Computed values

cesium magnesium palladium fluoride (CsMgPdF5) (Imma); the Bethe-Salpeter equation for an X-ray absorption spectrum (on r2SCAN's bands); Bethe–Salpeter F 1s photoabsorption cross section at the lowest-energy peak: 1.21 Mb
Na2LiBe2F7 (P-421m); the Bethe-Salpeter equation for an X-ray absorption spectrum (on r2SCAN's bands) (remark: at one of F's 3 sites); Bethe–Salpeter F 1s photoabsorption cross section at the lowest-energy peak: 1.33 Mb
RbSeO2F (P21/m); the Bethe-Salpeter equation for an X-ray absorption spectrum (on r2SCAN's bands); Bethe–Salpeter F 1s photoabsorption cross section at the lowest-energy peak: 2.02 Mb
arsenic pentafluoride (P63/mmc); the Bethe-Salpeter equation for an X-ray absorption spectrum (on r2SCAN's bands) (remark: at one of F's 2 sites); Bethe–Salpeter F 1s photoabsorption cross section at the lowest-energy peak: 2.58 Mb
sodium hexafluoroarsenate (R-3); the Bethe-Salpeter equation for an X-ray absorption spectrum (on r2SCAN's bands); Bethe–Salpeter F 1s photoabsorption cross section at the lowest-energy peak: 2.02 Mb
SmSF (P4/nmm); the Bethe-Salpeter equation for an X-ray absorption spectrum (on r2SCAN's bands); Bethe–Salpeter F 1s photoabsorption cross section at the lowest-energy peak: 1.86 Mb
DyOF (R-3m); the Bethe-Salpeter equation for an X-ray absorption spectrum (on r2SCAN's bands); Bethe–Salpeter F 1s photoabsorption cross section at the lowest-energy peak: 1.12 Mb
Cs2HfCl4F2 (C2/m); the Bethe-Salpeter equation for an X-ray absorption spectrum (on r2SCAN's bands); Bethe–Salpeter F 1s photoabsorption cross section at the lowest-energy peak: 1.74 Mb
LiTl4F5 (I4/m); the Bethe-Salpeter equation for an X-ray absorption spectrum (on r2SCAN's bands) (remark: at one of F's 2 sites); Bethe–Salpeter F 1s photoabsorption cross section at the lowest-energy peak: 1.52 Mb
calcium bismuth fluoride (Ca2BiF) (P21/c); the Bethe-Salpeter equation for an X-ray absorption spectrum (on r2SCAN's bands); Bethe–Salpeter F 1s photoabsorption cross section at the lowest-energy peak: 1.12 Mb
calcium magnesium fluoride (CaMgF4) (C2/c); the Bethe-Salpeter equation for an X-ray absorption spectrum (on r2SCAN's bands); Bethe–Salpeter F 1s photoabsorption cross section at the lowest-energy peak: 1.33 Mb
thallium palladium fluoride (Tl2PdF6) (Fm-3m); the Bethe-Salpeter equation for an X-ray absorption spectrum (on r2SCAN's bands); Bethe–Salpeter F 1s photoabsorption cross section at the lowest-energy peak: 2.05 Mb
sodium rhodium fluoride (Na3RhF6) (Fm-3m); the Bethe-Salpeter equation for an X-ray absorption spectrum (on r2SCAN's bands); Bethe–Salpeter F 1s photoabsorption cross section at the lowest-energy peak: 1.45 Mb
cesium fluorosulfate (P21/c); the Bethe-Salpeter equation for an X-ray absorption spectrum (on r2SCAN's bands); Bethe–Salpeter F 1s photoabsorption cross section at the lowest-energy peak: 3.00 Mb
Pr2CF2 (P-3m1); the Bethe-Salpeter equation for an X-ray absorption spectrum (on r2SCAN's bands); Bethe–Salpeter F 1s photoabsorption cross section at the lowest-energy peak: 0.77 Mb
Rb2PdCl3F (Amm2); the Bethe-Salpeter equation for an X-ray absorption spectrum (on r2SCAN's bands); Bethe–Salpeter F 1s photoabsorption cross section at the lowest-energy peak: 1.18 Mb
HoBr2F (Cmcm); the Bethe-Salpeter equation for an X-ray absorption spectrum (on r2SCAN's bands); Bethe–Salpeter F 1s photoabsorption cross section at the lowest-energy peak: 1.52 Mb